First-principles data

Calculations on Mo2 S3 Se1 (P3m1, #156) (+2.4% uniaxial strain along [11-20]) with PBE+D3(BJ) yield an elastic strain energy of 5.970 meV/atom and an axial stress under uniaxial loading (tensile positive) of 4.486 GPa.
Calculations on In4 S1 Se1 Te2 (P3m1, #156) (+2.25% shear strain between [0001] and [1-100]) with PBE+D3(BJ) yield an elastic strain energy of 0.495 meV/atom and a tangential stress of 0.222 GPa.
Calculations on Ge2 N8 Si3 Sn1 (Pm, #6) (-1% uniaxial strain along [001]) with PBE yield an elastic strain energy of 0.829 meV/atom and an axial stress under uniaxial loading (tensile positive) of -2.188 GPa.
Calculations on Br1 Mg2 P1 (P3m1, #156) (-3.6% biaxial strain in the (0001) plane, other dimensions held) with SevenNet-l3i5 (machine-learned potential) yield an elastic strain energy of 26.27 meV/atom and a direction-averaged in-plane stress σ_ip (positive for tension) of -5.401 GPa.